{"formula": "Mg6ZnCrO8", "sg": "P4/mmm", "xc": "r²SCAN+U", "principal component of the electric field gradient at the zinc site [×10²¹ V/m²]": -0.29, "EFG asymmetry parameter η at the Zn site": 0.00, "modulus of the zinc nuclear quadrupole coupling e²Qq/h [MHz]": 0.869, "highest nuclear quadrupole resonance frequency of zinc [MHz]": 0.261, "principal component of the electric field gradient at the chromium site [×10²¹ V/m²]": 2.69, "EFG asymmetry parameter η at the Cr site": 0.00}
{"formula": "DyFeB4", "sg": "Pbam", "xc": "r2SCAN", "principal component of the electric field gradient at the iron site [×10²¹ V/m²]": -1.12, "EFG asymmetry parameter η at the Fe site": 0.65}